Relaxed structures from a DFT study of a Si vacancy near the interface of HfO2 on Si(001)

They can include metastable forms and reference structures, such as a clean host or a free molecule. Learned potentials proposed many of the starting structures, and made any amorphous part.

A periodic cell (H4Hf39O90Si103, charge -4), relaxed in r2SCAN:
236
Lattice="10.8885 0 0 0 10.8885 0 -0.3885 -0.5417 31.6355" pbc="T T T"
O 1.18 9.272 0.156
O 1.204 4.166 0.251
Si 0.003 10.393 0.436
Si 5.106 10.78 0.399
Si 7.469 2.879 0.627
Si 2.361 3.036 0.566
Si 10.845 5.159 0.658
Si 2.288 8.195 0.716
Si 6 4.715 0.832
Si 7.538 7.662 1.23
Si 1.131 1.274 1.674
Si 9.243 3.935 1.801
Si 9.211 9.35 1.81
Si 6.444 1.238 1.87
Si 3.987 4.042 1.906
Si 3.802 9.526 1.884
Si 1.089 6.708 2.019
Si 7.735 5.564 2.614
Si 5.491 8.206 2.891
Si 7.982 -0.043 3.15
Si 10.69 2.631 3.133
Si 2.455 0.019 3.203
Si 2.632 5.436 3.248
Si 5.2 2.628 3.305
Si 10.611 8.132 3.285
Si 6.649 4.155 4.394
Si 9.185 6.683 4.438
Si 4.064 6.877 4.424
Si 9.329 1.327 4.53
Si 1.186 4.032 4.509
Si 6.625 9.502 4.512
Si 3.826 1.301 4.627
Si 1.132 9.511 4.565
Si 7.988 2.771 5.826
Si 10.669 5.421 5.82
Si 2.603 8.158 5.829
Si 5.261 -0.049 5.906
Si 10.662 -0.026 5.931
Si 2.497 2.702 5.949
Si 5.295 5.444 5.851
Si 7.97 8.117 5.866
Si 6.632 1.37 7.223
Si 9.365 4.063 7.238
Si 1.199 6.771 7.192
Si 1.142 1.332 7.296
Si 3.908 4.09 7.251
Si 6.627 6.791 7.262
Si 3.907 9.488 7.272
Si 9.309 9.481 7.272
Si 2.538 -0.031 8.608
Si 7.966 -0.011 8.624
Si 5.269 2.709 8.612
Si 10.691 2.711 8.638
Si 2.536 5.433 8.626
Si 8.014 5.434 8.59
Si 5.257 8.128 8.634
Si 10.724 8.13 8.597
Si 3.885 1.331 9.978
Si 9.34 1.348 9.999
Si 1.177 4.058 10.013
Si 6.655 4.089 9.957
Si 3.914 6.775 10.019
Si 9.372 6.763 9.994
Si 1.197 9.494 9.977
Si 6.593 9.508 10.005
Si 10.739 -0.011 11.313
Si 8.002 2.753 11.329
Si 7.959 8.103 11.321
Si 5.217 -0.02 11.358
Si 2.54 2.679 11.363
Si 5.297 5.396 11.352
Si 10.731 5.424 11.388
Si 2.55 8.145 11.353
Si 6.565 1.438 12.622
Si 9.35 9.495 12.586
Si 3.944 4.018 12.709
Si 1.256 6.757 12.742
Si 1.186 1.324 12.769
Si 9.367 4.066 12.775
Si 6.631 6.735 12.773
Si 3.874 9.493 12.775
Si 7.981 0.052 13.762
Si 10.686 8.143 13.918
Si -0.123 2.729 14.143
Si 5.259 2.69 14.112
Si 2.665 5.397 14.064
Si 5.225 8.083 14.103
Si 2.527 -0.024 14.166
Si 7.998 5.382 14.173
Si 6.673 9.613 15.121
Si 9.227 1.319 15.269
Si 9.479 6.777 15.389
Si 1.093 9.424 15.396
Si 1.323 4.104 15.505
Si 3.955 1.299 15.559
Si 6.587 4.027 15.575
Si 3.942 6.702 15.611
Si 8.116 8.359 16.376
Si 10.316 -0.279 16.513
Si 1.993 7.618 16.588
Si 5.556 -0.013 16.718
Si 7.672 2.293 16.729
Si 0.347 5.881 16.682
Si 2.921 2.976 16.871
Si 5.16 5.201 17.083
O 9.17 9.499 17.191
O 6.628 1.118 17.317
O 7.012 7.662 17.324
O 4.048 4.017 17.592
H 8.375 2.842 17.921
O 10.604 0.419 18.003
H 2.228 8.084 17.979
O 5.028 9.891 17.968
O -0.028 5.421 18.208
O 2.355 2.35 18.292
O 5.761 5.755 18.527
Hf 5.999 7.998 19.004
Hf 9.235 10.221 19.281
Hf 1.001 1.393 19.43
O 7.727 8.975 19.421
O 1.689 10.302 19.545
O 3.926 7.895 19.598
Hf 3.699 10 19.69
O 10.577 2.834 19.783
O 8.086 0.879 19.893
O 4.321 1.08 19.937
O 8.598 6.153 19.888
Hf 10.134 4.86 19.951
O 5.968 3.021 20.068
Hf 3.925 3.19 20.187
O 10.116 8.75 20.324
O 2.479 4.59 20.5
Hf 6.835 4.975 20.453
O 8.508 3.778 20.649
O 5.498 9.756 20.641
O 6.528 7.139 20.749
O 10.495 0.38 20.772
Hf 6.24 0.929 20.772
O 2.082 1.99 21.059
O 4.819 5.084 21.058
Hf 3.348 6.633 21.151
Hf 8.386 7.857 21.205
Hf 9.226 2.011 21.37
Hf 0.865 9.59 21.479
O 0.338 5.278 21.562
O 1.523 7.65 21.601
O 2.959 10.074 21.628
O 7.648 9.85 21.913
O 7.34 1.935 22.195
O 4.019 2.93 22.241
Hf 1.684 3.823 22.305
O 4.437 7.669 22.352
O 6.903 4.981 22.514
O 9.142 6.367 22.475
O 5.244 0.515 22.634
O -0.217 2.827 22.566
Hf 3.203 0.881 22.728
Hf 5.71 9.121 22.78
O 10.204 8.745 22.894
O 3.043 5.457 22.968
Hf 0.171 6.762 23.031
O 1.083 -0.22 23.245
Hf 5.025 4.573 23.251
O 7.413 7.956 23.31
O 9.24 0.759 23.43
O 2.05 2.268 23.689
Hf 8.623 9.754 23.761
Hf 0.22 1.488 24.098
Hf 6.788 1.506 24.112
O 0.887 5.047 24.098
Hf 7.83 6.004 24.085
O 5.997 3.269 24.384
O 1.663 7.727 24.372
O 6.66 10.365 24.389
O 3.319 -0.262 24.456
O 5.747 6.006 24.597
O 4.968 8.558 24.795
O 9.951 6.645 24.883
Hf 2.659 6.016 25.015
O 3.683 4.249 25.138
O 8.565 4.402 25.277
Hf 1.674 9.578 25.277
O 5.112 1.362 25.595
O 0.275 2.857 25.565
O 0.745 0.405 25.793
O 7.959 1.502 25.786
Hf 10.545 4.795 25.812
O 8.82 9.559 25.752
O 7.676 6.991 25.945
Hf 4.786 10.283 25.9
Hf 5.733 7.319 26.236
Hf 4.396 2.999 26.461
O 1.455 5.692 26.598
O 3.729 6.808 26.579
Hf 9.458 7.749 26.619
O 0.352 8.737 26.718
O 3.055 9.496 26.774
Hf 7.825 3.217 26.918
O 6.265 9.259 26.942
O 5.982 4.138 26.987
Hf 7.957 -0.3 27.428
Hf 0.47 1.789 27.389
O 2.538 2.68 27.379
O 9.8 3.349 27.384
O 9.927 5.961 27.553
O 4.52 0.289 27.937
O 9.824 0.452 27.866
O 7.139 1.573 28.098
Hf 2.447 6.67 28.23
O 8.962 8.848 28.283
O 6.195 6.736 28.36
O 1.445 0.218 28.57
Hf -0.058 9.718 28.749
O 7.88 4.243 28.823
O 3.752 5.242 28.791
Hf 3.135 9.94 28.836
O 4.771 2.887 28.853
Hf 5.914 4.846 29.023
O 1.625 8.458 29.006
O 0.547 2.945 29.115
Hf 10.136 4.596 29.06
Hf 2.532 3.582 29.208
O 1.26 5.338 29.204
O 4.268 8.327 29.233
Hf 5.647 1.092 29.342
O 6.852 10.238 29.267
Hf 6.232 8.325 29.768
O 10.132 10.232 30.54
O 4.179 0.012 30.566
H 7.298 1.859 30.814
O 2.736 2.385 30.764
O 9.817 5.178 30.91
O 5.502 4.79 30.953
H 2.571 6.996 31.189
O 7.032 7.044 31.217
O 5.773 9.141 31.529

A periodic cell (H4Hf39O90Si103, charge -3, net moment 1 μB), relaxed in r2SCAN:
236
Lattice="10.8885 0 0 0 10.8885 0 -0.3885 -0.5417 31.6355" pbc="T T T"
O 1.207 4.166 0.249
O 1.178 9.272 0.154
Si 0.005 10.396 0.43
Si 5.116 10.771 0.392
Si 7.477 2.869 0.615
Si 2.365 3.035 0.556
Si 10.847 5.156 0.653
Si 2.287 8.193 0.702
Si 6.005 4.701 0.832
Si 7.555 7.661 1.192
Si 1.135 1.273 1.665
Si 9.245 3.928 1.789
Si 9.212 9.351 1.797
Si 6.447 1.233 1.86
Si 3.988 4.038 1.901
Si 3.805 9.518 1.87
Si 1.091 6.707 2.008
Si 7.724 5.551 2.584
Si 5.494 8.196 2.872
Si 7.981 -0.048 3.138
Si 10.69 2.626 3.12
Si 2.458 0.013 3.187
Si 2.632 5.435 3.237
Si 5.202 2.621 3.295
Si 10.609 8.13 3.27
Si 6.651 4.147 4.378
Si 9.175 6.684 4.412
Si 4.064 6.875 4.407
Si 9.328 1.323 4.515
Si 1.182 4.031 4.491
Si 1.132 9.508 4.547
Si 6.618 9.498 4.494
Si 3.824 1.296 4.61
Si 7.984 2.764 5.812
Si 5.293 5.438 5.831
Si 10.657 5.419 5.797
Si 7.964 8.114 5.846
Si 2.6 8.153 5.811
Si 5.258 -0.053 5.89
Si 10.662 -0.03 5.914
Si 2.494 2.7 5.929
Si 6.628 1.366 7.206
Si 3.904 4.087 7.23
Si 9.36 4.059 7.219
Si 1.19 6.768 7.168
Si 6.622 6.786 7.24
Si 1.141 1.33 7.275
Si 3.902 9.485 7.253
Si 9.305 9.477 7.251
Si 2.536 -0.033 8.593
Si 7.963 -0.017 8.609
Si 5.265 2.707 8.596
Si 10.689 2.709 8.62
Si 2.529 5.429 8.605
Si 8.006 5.429 8.574
Si 5.253 8.124 8.615
Si 10.717 8.128 8.579
Si 6.649 4.085 9.942
Si 3.882 1.33 9.963
Si 9.338 1.345 9.979
Si 1.173 4.054 9.995
Si 3.908 6.772 9.998
Si 9.363 6.76 9.974
Si 1.192 9.492 9.957
Si 6.59 9.502 9.986
Si 5.215 -0.026 11.348
Si 10.736 -0.013 11.304
Si 7.999 2.749 11.318
Si 5.289 5.395 11.341
Si 2.545 8.145 11.339
Si 7.952 8.099 11.314
Si 2.536 2.68 11.354
Si 10.721 5.418 11.374
Si 6.568 1.43 12.612
Si 9.345 9.493 12.575
Si 3.935 4.022 12.702
Si 1.242 6.762 12.721
Si 1.184 1.323 12.76
Si 9.359 4.062 12.765
Si 6.622 6.732 12.765
Si 3.87 9.489 12.762
Si 7.978 0.045 13.776
Si 10.681 8.143 13.927
Si -0.13 2.727 14.139
Si 5.26 2.691 14.109
Si 2.65 5.403 14.064
Si 5.218 8.083 14.105
Si 2.527 -0.029 14.165
Si 7.991 5.378 14.173
Si 6.671 9.601 15.13
Si 9.231 1.316 15.277
Si 9.467 6.771 15.395
Si 1.098 9.421 15.405
Si 1.312 4.098 15.499
Si 3.954 1.3 15.551
Si 6.585 4.027 15.581
Si 3.929 6.708 15.612
Si 8.109 8.352 16.403
Si 10.317 -0.283 16.538
Si 1.985 7.615 16.612
Si 5.549 -0.015 16.729
Si 7.673 2.293 16.744
Si 0.336 5.87 16.699
Si 2.911 2.968 16.871
Si 5.148 5.203 17.094
O 9.168 9.493 17.198
O 6.628 1.114 17.313
O 6.995 7.66 17.334
O 4.033 4.016 17.572
H 8.373 2.838 17.937
O 10.595 0.417 18.017
H 2.208 8.064 18.008
O 5.016 9.895 17.967
O -0.027 5.415 18.219
O 2.333 2.33 18.271
O 5.74 5.755 18.533
Hf 5.992 7.997 19.033
Hf 9.234 10.222 19.306
O 7.729 8.972 19.425
Hf 1.004 1.397 19.453
O 1.686 10.301 19.549
O 3.921 7.896 19.603
Hf 3.696 10.005 19.706
O 10.574 2.834 19.791
O 8.087 0.885 19.901
O 4.33 1.08 19.94
O 8.595 6.147 19.889
Hf 10.132 4.857 19.974
O 5.979 3.022 20.076
Hf 3.942 3.19 20.234
O 10.118 8.747 20.334
O 2.487 4.587 20.512
Hf 6.841 4.967 20.479
O 5.502 9.746 20.639
O 8.515 3.777 20.68
O 10.495 0.378 20.784
Hf 6.245 0.916 20.789
O 6.529 7.131 20.761
O 2.093 1.993 21.068
O 4.825 5.079 21.078
Hf 3.348 6.632 21.166
Hf 8.388 7.857 21.217
Hf 9.225 2.006 21.395
Hf 0.866 9.588 21.493
O 0.344 5.281 21.571
O 1.528 7.651 21.609
O 2.96 10.073 21.636
O 7.652 9.857 21.913
O 7.334 1.931 22.21
O 4.037 2.92 22.267
Hf 1.683 3.829 22.322
O 4.44 7.671 22.359
O 6.909 4.974 22.532
O 9.146 6.367 22.476
O 5.242 0.497 22.642
O -0.212 2.832 22.574
Hf 3.2 0.873 22.752
Hf 5.712 9.12 22.798
O 10.209 8.75 22.901
O 3.047 5.458 22.977
Hf 0.173 6.766 23.042
O 1.091 -0.212 23.25
Hf 5.029 4.578 23.276
O 7.422 7.961 23.311
O 9.25 0.763 23.427
O 2.053 2.272 23.699
Hf 8.628 9.761 23.767
Hf 0.223 1.493 24.11
Hf 6.784 1.509 24.131
O 0.889 5.05 24.104
Hf 7.839 6.008 24.095
O 5.998 3.276 24.419
O 1.664 7.732 24.378
O 6.671 10.367 24.399
O 3.319 -0.264 24.471
O 5.754 6.014 24.604
O 4.976 8.563 24.801
O 9.953 6.651 24.888
Hf 2.66 6.024 25.027
O 3.687 4.257 25.143
O 8.57 4.409 25.282
Hf 1.672 9.579 25.291
O 5.112 1.358 25.598
O 0.281 2.863 25.573
O 0.745 0.408 25.8
O 7.968 1.508 25.789
Hf 10.549 4.801 25.82
O 8.829 9.567 25.755
O 7.68 6.999 25.949
Hf 4.785 10.283 25.915
Hf 5.738 7.321 26.246
Hf 4.409 3.006 26.462
O 1.458 5.699 26.606
O 3.733 6.813 26.585
Hf 9.458 7.755 26.628
O 0.354 8.74 26.731
O 3.055 9.496 26.784
Hf 7.827 3.23 26.924
O 5.985 4.154 26.997
O 6.266 9.259 26.958
Hf 7.963 -0.285 27.428
Hf 0.475 1.796 27.397
O 2.548 2.691 27.38
O 9.804 3.357 27.39
O 9.929 5.968 27.558
O 4.518 0.297 27.942
O 9.826 0.462 27.871
O 7.135 1.586 28.093
Hf 2.454 6.681 28.241
O 8.96 8.856 28.287
O 6.2 6.742 28.355
O 1.446 0.225 28.574
O 7.883 4.25 28.828
O 3.759 5.256 28.806
Hf -0.057 9.725 28.75
Hf 3.134 9.947 28.845
O 4.777 2.902 28.86
Hf 5.921 4.856 29.032
O 1.627 8.468 29.019
O 0.555 2.954 29.118
Hf 10.144 4.604 29.063
Hf 2.541 3.593 29.207
O 1.265 5.348 29.209
O 4.272 8.333 29.229
Hf 5.647 1.103 29.341
O 6.859 10.259 29.269
Hf 6.241 8.341 29.745
O 10.13 10.242 30.54
O 4.186 0.013 30.57
H 7.306 1.851 30.805
O 2.743 2.386 30.759
O 9.816 5.183 30.913
O 5.511 4.803 30.968
H 2.567 6.992 31.175
O 7.054 7.051 31.182
O 5.783 9.134 31.523

A periodic cell (H4Hf39O90Si103, charge -3, net moment 1 μB), relaxed in r2SCAN:
236
Lattice="10.8885 0 0 0 10.8885 0 -0.3885 -0.5417 31.6355" pbc="T T T"
O 1.262 9.198 0.218
O 1.201 4.058 0.345
Si 5.286 10.609 0.317
Si 2.446 3.005 0.538
Si 0.025 10.257 0.475
Si 5.947 4.965 0.732
Si 0.009 5.123 0.702
Si 2.381 8.12 0.725
Si 7.488 3.092 0.757
Si 1.227 1.176 1.644
Si 9.169 9.083 1.711
Si 6.548 1.198 1.773
Si 7.024 6.872 1.765
Si 9.335 3.929 1.95
Si 4.059 4.038 1.922
Si 3.956 9.402 1.87
Si 1.177 6.644 2.042
Si 8.031 10.693 3.042
Si 10.769 2.49 3.132
Si 5.407 7.998 3.115
Si 10.651 8.058 3.25
Si 2.559 10.791 3.163
Si 5.263 2.536 3.251
Si 2.647 5.324 3.289
Si 8.041 5.377 3.282
Si 9.365 1.164 4.482
Si 1.227 3.903 4.528
Si 1.197 9.411 4.539
Si 6.678 9.411 4.504
Si 3.902 1.208 4.599
Si 6.668 3.939 4.561
Si 4.008 6.724 4.566
Si 9.411 6.668 4.66
Si 2.562 2.586 5.941
Si 8.045 2.56 5.88
Si 5.312 5.311 5.926
Si 10.792 5.282 5.931
Si 2.59 8.057 5.895
Si 8.013 8.063 5.921
Si 5.314 10.739 5.9
Si 10.718 10.75 5.906
Si 1.185 1.23 7.275
Si 6.67 1.223 7.27
Si 9.396 3.933 7.256
Si 3.934 3.96 7.293
Si 1.25 6.671 7.283
Si 6.666 6.694 7.274
Si 3.945 9.399 7.269
Si 9.373 9.4 7.299
Si 2.575 -0.123 8.605
Si 5.308 2.591 8.637
Si 10.74 2.6 8.643
Si 8.046 5.327 8.596
Si 5.291 8.036 8.635
Si 10.747 8.029 8.638
Si 8.014 -0.129 8.665
Si 2.589 5.32 8.675
Si 3.913 1.23 9.991
Si 9.385 1.253 10.005
Si 1.203 3.953 10.027
Si 6.683 3.992 9.96
Si 3.962 6.684 10.026
Si 9.383 6.662 10.004
Si 1.233 9.41 9.973
Si 6.627 9.396 10.017
Si -0.109 -0.101 11.331
Si 8.037 2.659 11.331
Si 2.587 8.066 11.348
Si 5.249 -0.124 11.373
Si 2.566 2.581 11.383
Si 5.332 5.309 11.366
Si 10.741 5.322 11.396
Si 7.979 8.001 11.353
Si 6.606 1.342 12.624
Si 9.376 9.415 12.593
Si 3.957 3.945 12.709
Si 1.254 6.703 12.707
Si 1.212 1.233 12.789
Si 9.377 3.969 12.782
Si 6.646 6.649 12.795
Si 3.892 9.405 12.783
Si 8.014 -0.028 13.823
Si -0.167 8.084 13.967
Si 5.286 2.609 14.125
Si 2.654 5.338 14.055
Si 5.242 8.014 14.127
Si 2.549 -0.12 14.204
Si -0.119 2.633 14.158
Si 8.014 5.291 14.192
Si 6.696 9.526 15.157
Si 9.273 1.229 15.337
Si 9.485 6.694 15.389
Si 1.313 4.027 15.471
Si 1.114 9.361 15.48
Si 3.971 1.223 15.563
Si 6.605 3.951 15.589
Si 3.921 6.649 15.592
Si 8.134 8.265 16.425
Si 0.346 5.793 16.696
Si 1.999 7.535 16.654
Si 10.302 10.505 16.666
Si 5.573 -0.074 16.762
Si 7.703 2.241 16.781
Si 2.886 2.893 16.848
Si 5.119 5.13 17.053
O 6.964 7.498 17.218
O 9.165 9.38 17.214
O 6.646 1.067 17.311
O 4.002 3.952 17.514
H 8.392 2.803 17.968
O 5.044 9.843 17.987
O 10.527 0.327 18.126
H 2.223 7.914 18.066
O 2.249 2.291 18.213
O -0.02 5.35 18.199
O 5.661 5.71 18.481
Hf 5.957 7.9 18.915
O 7.664 8.892 19.289
Hf 0.966 1.382 19.474
Hf 9.122 10.212 19.528
O 3.941 7.939 19.589
O 1.754 10.323 19.596
O 10.538 2.828 19.765
O 8.56 6.099 19.804
Hf 3.752 10.037 19.802
O 8.012 1.003 19.884
O 4.298 1.13 19.875
O 5.93 3.06 20.027
Hf 10.104 4.84 19.966
Hf 3.871 3.242 20.236
O 10.182 8.679 20.303
O 2.431 4.645 20.449
Hf 6.82 4.952 20.475
O 6.471 7.065 20.632
O 8.496 3.784 20.705
O 5.598 9.872 20.738
O 10.515 0.406 20.821
Hf 6.188 1.081 20.788
O 2.069 2.047 21.05
O 4.784 5.079 21.046
Hf 3.322 6.642 21.127
Hf 8.306 7.839 21.112
Hf 9.198 2.011 21.422
O 0.29 5.347 21.54
Hf 0.875 9.601 21.503
O 8.28 9.911 21.547
O 1.561 7.675 21.579
O 3.042 10.069 21.722
O 7.296 1.994 22.233
O 3.982 2.981 22.241
Hf 1.623 3.904 22.308
O 4.438 7.649 22.329
O 9.113 6.487 22.449
O -0.248 2.91 22.542
O 6.882 4.996 22.507
O 5.15 0.629 22.665
Hf 3.126 0.969 22.794
Hf 5.494 9.23 22.814
O 2.988 5.502 22.93
Hf 0.17 6.844 23.018
O 7.298 8.142 23.028
O 10.376 8.83 22.99
O 1.109 -0.065 23.19
Hf 4.973 4.633 23.26
O 9.232 0.871 23.41
Hf 8.657 9.822 23.623
O 2.003 2.413 23.705
Hf 7.834 6.079 24.038
Hf 0.183 1.592 24.115
O 0.835 5.116 24.071
O 6.777 10.437 24.117
Hf 6.789 1.569 24.174
O 1.652 7.813 24.344
O 5.884 3.306 24.407
O 5.737 6.126 24.483
O 3.197 -0.029 24.578
O 4.808 8.837 24.714
O 9.936 6.729 24.848
Hf 2.583 6.079 25.006
O 3.7 4.394 25.121
O 8.504 4.535 25.271
Hf 1.565 9.659 25.284
O 0.194 2.964 25.549
O 8.854 9.728 25.646
O 5.195 1.402 25.728
O 7.643 7.275 25.689
O 0.657 0.502 25.794
O 7.966 1.604 25.819
Hf 10.514 4.918 25.818
Hf 5.666 7.479 26.011
Hf 4.583 10.425 26.037
O 3.657 6.999 26.443
Hf 4.459 3.138 26.46
O 1.423 5.76 26.594
Hf 9.389 7.892 26.552
O 0.285 8.837 26.708
O 6.209 9.438 26.843
O 2.882 9.604 26.827
Hf 7.818 3.37 27.005
O 6.02 4.279 27.005
Hf 7.926 -0.099 27.341
O 2.483 2.803 27.287
Hf 0.468 1.931 27.393
O 9.836 3.518 27.409
O 9.885 6.123 27.528
O 9.768 0.599 27.899
O 6.03 6.93 27.876
O 4.411 0.286 28.024
O 7.08 1.756 28.109
Hf 2.539 6.822 28.213
O 8.855 8.98 28.199
O 1.365 0.32 28.599
O 4.625 2.854 28.645
O 3.818 5.355 28.682
Hf -0.155 9.812 28.722
O 7.934 4.41 28.814
Hf 2.996 10.015 28.934
O 1.513 8.554 29.032
O 0.607 3.084 29.114
Hf 2.632 3.678 29.141
Hf 10.24 4.761 29.058
Hf 6.074 5.248 29.076
O 4.102 8.303 29.068
O 6.822 -0.456 29.166
O 1.33 5.482 29.205
Hf 5.581 1.201 29.323
Hf 6.156 8.413 29.368
O 6.782 6.742 30.175
O 4.197 -0.048 30.621
O 10.147 10.131 30.589
O 2.79 2.442 30.724
O 5.25 4.498 30.781
H 7.307 2.231 30.907
O 9.871 5.131 30.962
H 2.63 6.91 31.189
O 5.864 8.964 31.315

A periodic cell (H4Hf39O90Si103, charge -2), relaxed in r2SCAN:
236
Lattice="10.8885 0 0 0 10.8885 0 -0.3885 -0.5417 31.6355" pbc="T T T"
O 1.369 4.079 0.192
O 1.32 9.17 0.206
Si 5.437 10.53 0.247
Si 2.544 2.941 0.423
Si 6.207 4.549 0.493
O 6.723 6.139 0.549
Si 0.064 10.193 0.485
Si 0.136 5.069 0.674
Si 2.465 8.102 0.69
Si 7.87 2.882 0.794
Si 1.31 1.139 1.626
Si 6.715 1.083 1.745
Si 4.223 3.945 1.792
Si 9.231 8.952 1.784
Si 4.075 9.373 1.812
Si 7.325 7.018 1.875
Si 9.557 3.889 2.035
Si 1.311 6.588 2.005
Si 5.524 8.025 3.113
Si 8.141 10.613 3.089
Si 2.683 10.768 3.122
Si 0.062 2.443 3.191
Si 5.397 2.462 3.181
Si 2.823 5.263 3.204
Si 8.236 5.346 3.305
Si 10.789 7.971 3.27
Si 9.495 1.117 4.489
Si 1.409 3.878 4.532
Si 6.775 3.909 4.514
Si 4.141 6.676 4.525
Si 1.317 9.387 4.514
Si 4.021 1.182 4.576
Si 6.782 9.385 4.562
Si 9.545 6.642 4.723
Si 8.153 2.536 5.853
Si 0.051 5.238 5.941
Si 5.432 5.281 5.909
Si 2.711 8.014 5.858
Si -0.05 10.712 5.912
Si 5.406 10.727 5.916
Si 2.705 2.555 5.952
Si 8.126 8.036 5.956
Si 9.506 3.9 7.247
Si 1.292 1.211 7.277
Si 6.77 1.218 7.27
Si 4.053 3.947 7.304
Si 1.367 6.656 7.286
Si 6.765 6.664 7.289
Si 4.033 9.371 7.263
Si 9.483 9.388 7.321
Si -0.054 2.576 8.644
Si 5.414 2.577 8.647
Si 8.151 5.295 8.592
Si -0.036 8.008 8.642
Si 5.375 8.016 8.635
Si 2.663 10.739 8.603
Si 8.108 -0.132 8.666
Si 2.692 5.31 8.679
Si 3.993 1.22 9.984
Si 9.464 1.252 10.02
Si 1.286 3.952 10.027
Si 6.774 3.985 9.974
Si 9.474 6.647 10.003
Si 4.041 6.682 10.045
Si 1.314 9.4 9.989
Si 6.704 9.394 10.013
Si -0.039 -0.108 11.329
Si 8.113 2.658 11.347
Si 8.052 7.986 11.328
Si 5.317 -0.125 11.364
Si 2.644 2.574 11.371
Si -0.061 5.321 11.398
Si 5.409 5.301 11.368
Si 2.657 8.056 11.366
Si 6.646 1.355 12.623
Si 9.43 9.408 12.576
Si 4.02 3.945 12.712
Si 1.324 6.692 12.739
Si 1.278 1.241 12.781
Si 9.45 3.988 12.793
Si 6.713 6.65 12.793
Si 3.961 9.414 12.79
Si 8.048 -0.043 13.769
Si -0.129 8.085 13.94
Si -0.045 2.649 14.147
Si 5.338 2.625 14.126
Si 2.721 5.329 14.068
Si 5.301 8.005 14.118
Si 2.61 -0.097 14.191
Si 8.068 5.306 14.196
Si 6.721 9.549 15.142
Si 9.286 1.252 15.252
Si 9.518 6.733 15.396
Si 1.155 9.377 15.432
Si 1.357 4.054 15.507
Si 4.006 1.266 15.576
Si 6.641 3.977 15.604
Si 3.981 6.654 15.607
Si 8.157 8.31 16.418
Si 10.351 10.566 16.544
Si 2.034 7.558 16.612
Si 5.598 -0.045 16.732
Si 7.741 2.237 16.731
Si 0.374 5.836 16.689
Si 2.94 2.945 16.884
Si 5.177 5.169 17.094
O 9.203 9.46 17.221
O 6.708 1.052 17.322
O 7.041 7.629 17.358
O 4.062 3.989 17.612
H 8.465 2.77 17.915
O 10.561 0.449 18.008
H 2.245 7.985 18.015
O 5.027 9.891 17.984
O -0.042 5.434 18.213
O 2.327 2.371 18.303
O 5.728 5.769 18.535
Hf 5.943 8.035 18.974
Hf 9.154 10.306 19.28
Hf 0.924 1.466 19.434
O 7.628 9.074 19.417
O 3.876 7.968 19.59
O 1.628 10.369 19.554
Hf 3.639 10.072 19.703
O 10.501 2.906 19.774
O 8.007 0.969 19.909
O 4.265 1.148 19.918
Hf 10.061 4.937 19.948
O 8.534 6.24 19.879
O 5.891 3.097 20.077
Hf 3.85 3.256 20.159
O 10.023 8.843 20.325
O 2.397 4.654 20.473
Hf 6.758 5.044 20.452
O 8.43 3.858 20.639
O 6.449 7.207 20.736
O 5.407 9.845 20.685
O 10.413 0.464 20.768
Hf 6.166 1.002 20.793
O 2.005 2.058 21.062
O 4.733 5.17 21.052
Hf 3.265 6.728 21.141
Hf 8.293 7.949 21.183
Hf 9.13 2.097 21.366
Hf 0.787 9.69 21.476
O 0.26 5.384 21.551
O 1.438 7.752 21.589
O 2.883 10.165 21.64
O 7.541 9.988 21.918
O 7.234 2.044 22.218
O 3.929 3.014 22.229
Hf 1.6 3.924 22.277
O 4.352 7.767 22.346
O 10.589 2.937 22.53
O 6.811 5.024 22.524
O 9.05 6.466 22.452
O 5.14 0.615 22.664
Hf 3.094 0.981 22.732
Hf 5.61 9.235 22.772
O 2.934 5.569 22.932
O 10.114 8.859 22.89
Hf 0.075 6.882 23.011
O 0.986 -0.102 23.241
Hf 4.898 4.662 23.214
O 7.319 8.068 23.279
O 9.137 0.871 23.424
O 1.959 2.384 23.697
Hf 8.531 9.861 23.748
Hf 7.738 6.121 24.036
Hf 0.107 1.625 24.072
Hf 6.663 1.584 24.117
O 0.786 5.193 24.093
O 1.55 7.87 24.362
O 6.563 10.458 24.415
O 3.182 -0.161 24.485
O 5.787 3.332 24.456
O 5.635 6.112 24.524
O 4.86 8.659 24.808
O 9.835 6.804 24.874
Hf 2.531 6.158 24.999
O 3.55 4.41 25.06
O 8.468 4.55 25.232
Hf 1.496 9.714 25.27
O 0.091 3.011 25.505
O 5.034 1.386 25.62
O 0.567 0.545 25.789
O 7.863 1.65 25.806
Hf 10.461 4.985 25.804
O 8.669 9.74 25.755
O 7.545 7.113 25.907
Hf 4.594 10.357 25.932
Hf 5.59 7.346 26.144
Hf 4.315 3.115 26.302
O 1.354 5.847 26.596
O 3.637 6.869 26.598
Hf 9.276 7.905 26.627
O 0.171 8.892 26.722
O 2.855 9.632 26.793
Hf 7.747 3.449 26.866
O 5.881 4.403 26.878
O 6.024 9.286 27.077
O 2.321 2.849 27.228
Hf 0.356 1.97 27.331
Hf 7.855 0.04 27.36
O 9.717 3.531 27.377
O 9.819 6.142 27.554
O 9.649 0.655 27.926
O 4.321 0.436 27.987
O 6.911 1.926 28.056
Hf 2.387 6.856 28.28
O 8.738 9.032 28.266
O 4.491 3.069 28.419
O 6.134 6.843 28.38
O 1.26 0.36 28.551
O 7.79 4.489 28.731
Hf -0.241 9.84 28.722
Hf 5.776 4.878 28.854
Hf 2.923 10.128 28.859
O 3.68 5.431 28.983
O 4.019 8.411 28.994
O 1.449 8.604 29.011
O 6.722 -0.232 29.141
O 0.46 3.076 29.099
Hf 2.433 3.697 29.093
Hf 10.071 4.743 29.056
O 1.168 5.477 29.169
Hf 5.989 8.694 29.161
Hf 5.441 1.418 29.323
O 2.83 2.343 30.545
O 5.59 3.653 30.531
O 4.307 -0.094 30.577
O 10.142 10.085 30.612
H 7.876 2.037 31.005
O 9.837 5.053 30.992
H 2.668 6.93 31.102
O 5.965 8.837 31.158
